DFT results

Crystal, Space group, Functional, Remark, Formation energy [eV per atom]
PdNiGe2, Pmn21, LDA, doubtful: it includes the strain energy of another functional's geometry, -0.4
BiInSe3, #12, PBE+D3(BJ), -, -0.4